First-principles data

HSE06 run on alpha-Al2O3, (H_{i}–Zn_{Al}) defect complex, global-minimum configuration found for each charge state (remark: not checked against measurements) finished: lowest principal value of the elastic dipole (positive if it expands the crystal) (charge 0) = 7.2 eV, middle principal value of the elastic dipole (positive if it expands the crystal) (charge 0) = 13.0 eV, highest principal value of the elastic dipole (positive if it expands the crystal) (charge 0) = 15.7 eV
HSE06 run on monoclinic HfO2 in P21/c, Ba on Hf's site next to Nb on Hf's site, in its lowest form at each charge (remark: not checked against measurements) finished: lowest principal value of the elastic dipole (positive if it expands the crystal) (charge -1, Fermi level at the valence band top) = 13.4 eV, middle principal value of the elastic dipole (positive if it expands the crystal) (charge -1, Fermi level at the valence band top) = 23.0 eV, highest principal value of the elastic dipole (positive if it expands the crystal) (charge -1, Fermi level at the valence band top) = 31.1 eV
r2SCAN run on 4H-SiC in P63mc, Mg on Si's site next to P on Si's site, in its lowest form at each charge (remark: not checked against measurements) finished: lowest principal value of the elastic dipole (positive if it expands the crystal) (charge 0) = 2.3 eV, middle principal value of the elastic dipole (positive if it expands the crystal) (charge 0) = 7.0 eV, highest principal value of the elastic dipole (positive if it expands the crystal) (charge 0) = 10.8 eV